Simulation summary

When amorphous SiO2/largely crystalline HfO2 with a layer of Ca-Ti oxide containing 75% Ca and 25% Ti is calculated with r²SCAN with HSE06's opening (remark: a learned potential made the glass), the calculated bandgap (slab calculation) is 4.529 eV. We ran r²SCAN+rVV10 with HSE06 band edges on I4/mcm Hf2Ge(211) on C2/m AlNbO4(001) (remark: this method failed a lab check: a barrier's change between two metals on one substrate) and found that its electron injection barrier is 0.43 eV and its hole injection barrier is 4.69 eV. When crystalline MgTa/a-Al2O3 is calculated with r²SCAN (remark: a learned potential made the glass), the work function of the separated electrode is 3.597 eV and the work of adhesion Wad for rigid separation is 2.534 J m⁻². When Au on InP(110) is calculated with r²SCAN, the energy per unit interface area is 0.51 J m⁻². We ran r²SCAN on the Sn-for-Ge or Sn-for-Si substitution at the heterointerface of SiO2 on (001)-oriented Si0.75Ge0.25 (0.83 × 10¹⁴ atoms per square centimeter) (remark: an idealized interface; this method failed its lab check) and found that its impurity segregation energy (interface minus bulk Si0.75Ge0.25) is -0.10 eV and its upward shift of the SiO2 band edges relative to those of Si0.75Ge0.25 caused by the dopant is -0.01 eV. We ran a dielectric-dependent hybrid+SOC on YAl0.25In0.75O3/BaTi0.25Ge0.75O3 on PrScO3(001) (remark: this method failed a lab check: barrier for electrons) and found that its conduction band offset of BaTi0.25Ge0.75O3 with respect to YAl0.25In0.75O3 is -2.073 eV. We ran r²SCAN+rVV10 on orthorhombic PtSi (011)/tetragonal BaO2 (110) (remark: this method failed a lab check: work of separation) and found that its work of interfacial separation is 3.06 J m⁻². We ran r²SCAN on titanium containing dissolved bismuth and found that its rate of change of γSF with solute content is -35.956 mJ/m² per at.%, its stacking fault energy of the pure metal is 349.498 mJ/m² and its excess volume per solute atom is 6.766 Å^3.